Crystal, Space group, System, Method, Remark, Result
single Pd atom on freestanding 1H-phase WSe2 monolayer with two Se vacancies on opposite faces at nearest sites, -, where it lands, r²SCAN+rVV10, this method missed its lab check, perpendicular distance from the mid-plane of the sheet 2.07 Å
an isolated pair of neutral Y and Re atoms, -, "lowest electronic state found, relative to the separate atoms", scalar-relativistic CCSD(T), "not checked against measurements; lacks spin-orbit coupling, which matters here", potential energy of interaction with the atoms 1.8 Å apart 2.317 eV; potential energy of interaction with the atoms 2.2 Å apart -0.963 eV
cyclo[CH2CH2CH2CHCH] adsorbed on Si-terminated C49-TiSi2(021) (axes a < c < b), -, -, RPBE//rev-vdW-DF2, the same calculation in rev-vdW-DF2 missed its lab check, adsorbate binding energy (negative = attractive) -0.25 eV; formation energy ΔEf with respect to gaseous CH4 and H2 5.12 eV
amorphous oxide of Ga and Zn in the atomic ratio 1:1, -, "Ga atom (neighbours O at 1.85, 1.86 and 1.87 Å; H at 1.70 Å; nearest metal Ga at 3.06 Å; 1.7 Å from the defect) at an O vacancy holding one H (charge 0; as H on metal; the missing O was bonded to 2 Ga and 1 Zn; nearest metals Ga at 1.8 Å, Ga at 2.0 Å, Zn at 2.4 Å, Ga at 3.6 Å and Ga at 3.7 Å)", r²SCAN, not checked against measurements; a learned potential made the glass; this method's Ga and In couplings were 30 to 70% too small in two measured radicals; the isotropic part lacks core polarization; this form is never the stable one in HSE06, isotropic hyperfine coupling a_iso of gallium-69 377 MHz; smallest-magnitude principal component of the ⁶⁹Ga HFC tensor 359 MHz; principal ⁶⁹Ga hyperfine coupling constant of intermediate magnitude 360 MHz; ⁶⁹Ga hyperfine tensor eigenvalue of greatest magnitude 413 MHz
"amorphous Si2N2O (1.7 NH2/nm², 3.4 OH/nm², 3.4 NH/nm²)", -, "reaction SiCl4 → SiCl3* + Cl*, 1.18 nm² cell", optB88-vdW//r²SCAN+rVV10, not checked against measurements; its edge-sharing tetrahedra may be unusually reactive; one patch of a glass that a learned potential made; the slab has a lower form, "reaction energy with the products still adsorbed, referenced to the separated reactants -1.39 eV"
"hydroxylated (-111) surface of monoclinic HfO2, bearing 2.3 terminal and 2.3 bridging OH groups per square nanometre", -, "reaction O-H* + WF6 → O-WF5* + HF (first ligand exchange), 1.31 nm² cell", rev-vdW-DF2//r²SCAN+rVV10, r2SCAN+rVV10 missed its lab check on barriers; other bonds change too; the saddle covers only part of the step, energy barrier measured from the adsorbed state 0.88 eV; ETS relative to separated reactants -1.17 eV; reverse reaction barrier relative to the adsorbed product state 0.41 eV
YAG (YAG), No. 230, "Ti substituting for Al, on the 16a site with 6 O neighbours at a mean 1.92 Å", r²SCAN, the spin is unsure, "no. of unpaired electrons for defect charge +1 0.0; no. of unpaired electrons for defect charge 0 1; no. of unpaired electrons for defect charge -1 2; Ti site-projected magnetic moment inside the PAW augmentation sphere, defect charge 0 0.89 Bohr magnetons; Ti site-projected magnetic moment inside the PAW augmentation sphere, defect charge -1 1.30 Bohr magnetons"
N-for-O substitution in amorphous In-Zn oxide with 1 In to every 3 Zn, -, mean over sites, HSE06, "a learned potential made the glass; not checked against measurements, and a related check on crystals missed; the RPA puts such levels lower in energy", (+/−) level's depth below the conduction band minimum 0.63 eV
the gas-phase dissociation Zr(allyl)Cl3⁺ → ZrCl3⁺ + allyl, -, -, ωB97M-V//ωB97X-D3(BJ), not checked against measurements, dissociation energy at 0 K 2.14 eV
gaseous BiF5, -, name: bismuth pentafluoride, ωB97M-V without VV10//ωB97X-D3(BJ), not checked against measurements, static isotropic electronic polarizability α_iso 6.64 Å³
first transition state in the aqueous cleavage of the Si-O bond of Si(OSiH3)2(OH)-OSiH3 (a cluster model of SiO2) by HO2⁻ (keeping its O-O bond), -, "3 further explicit waters, etchant at 1 mol/L, associative path; at this point: Si-O forms", ωB97M-V/SMD//B3LYP-D4, -, WBI of the Si–O bond to the leaving group 0.71; intrinsic atomic orbital partial charge on the central silicon atom 1.89 e; partial charge on the leaving oxygen from intrinsic atomic orbital analysis -1.01 e; forming-bond Si–O Wiberg index 0.15
(10-10) surface of AlN with one NH2 group bonded to each outermost aluminum and one hydrogen atom to each outermost nitrogen, -, "band of the N-H stretch of weakly hydrogen-bonded NH bonded to three Al (one mode per cell) at the reacting site after the step N-H* + HfCl4 → N-HfCl3* + HCl, 0.9 nm² cell", PBEsol, the product may have lower forms, harmonic normal-mode frequency 3206 cm⁻¹
"otherwise H-covered Si(001)-2×1, with one C atom in the nearest like top site that isn't bonded to the site", -, "reaction Ge2H6(g) → GeH3* + GeH3* (dissociative adsorption) at the two atoms of one dimer (bare Si and bare Si), 2.36 nm² cell", HSE06-D3(BJ)//r²SCAN+rVV10, not checked against measurements, "adsorption energy of the reactant before it reacts (negative values mean binding) -0.63 eV; reaction energy at the most stable site found, from separated reactants to product -2.86 eV"
bare Mo(110) surface, -, "O atom (bonded to C and Si, and to 2 Mo of the surface) of intact adsorbed Si(OEt)4, coverage 0.89 per nm²", r²SCAN+rVV10, "partly dissociated, with a bond stretched by over 18%", O-C bond distance 1.46 Å; O-Si bond distance 1.94 Å; distance from O to the nearest surface Mo atom 2.21 Å; longest adsorbate–surface O–Mo bond 2.38 Å; perpendicular height above the outermost heavy atom of the adsorbate-free substrate 1.9 Å
Mg/Nb co-substituted wurtzite GaN with cation-site fractions of 4.17% Mg and 2.08% Nb, -, "stress-free, one quasi-random Ga45Mg2NbN48 cell, single domain", LDA, the same calculation in r2SCAN+rVV10 missed its lab check, "piezoelectric charge constant d33 3.2 pm/V; piezoelectric charge constant d31 -1.6 pm/V; piezoelectric charge constant d15 -3.5 pm/V; effective d33,f of a film clamped by its substrate, along c 2.36 pm/V"
an extra Al atom in borosilicate glass with four B to 15 Si, -, mean over cells' lowest sites, r²SCAN+rVV10 on r²SCAN geometries, not checked against measurements; the glass is a bond-switching model, (3+/+) level relative to the valence band maximum 1.47 eV; (+/0) level relative to the valence band maximum 3.89 eV